First-principles data

| compound | space group | case | method | remark | surface energy per unit area [J m-2] |
|---|---|---|---|---|---|
| Ag1 La1 Mn2 O9 Sr3(112̄0) | #150 | - | r2SCAN meta-GGA | may be polar | 0.98 |
| C3 Mo1 Ta2(101̄0) | #194 | - | r2SCAN meta-GGA | - | 2.29 |
| Ba4 Ge2 Li1 N5 O1(101̄) | #1 | - | r2SCAN meta-GGA | - | 0.56 |
| Ba3 Mg1 S3 Te2(123̄0) | #176 | - | r2SCAN+rVV10 | - | 0.48 |
| Ni2Al3Si | P-4m2 | (101) surface, no spin | r2SCAN meta-GGA | - | 1.63 |
| Ba2 Mg1 O6 Ta1(211) | #225 | - | r2SCAN meta-GGA | - | 0.99 |
| Ag2 Au1 Ge2 P6 Si3(110) | #8 | - | r2SCAN meta-GGA | may be polar | 0.99 |
| Mo3 Sb5 Te2(001) | #139 | - | r2SCAN+rVV10 | - | 1.39 |
| As4 Ga2 Mg1 Si1(121) | #82 | - | r2SCAN+rVV10 | - | 0.87 |
| (C₂H₆)(CH₄)(HCl)₂(PCl₂F) | #1 | (11̄1) surface plane | r2SCAN+rVV10 | - | 0.08 |
| C1 Tc3 Th1(211) | #221 | - | r2SCAN+rVV10 | - | 2.54 |
| Gd2Si2O7 | P-1 | (010) surface | r2SCAN meta-GGA | - | 0.93 |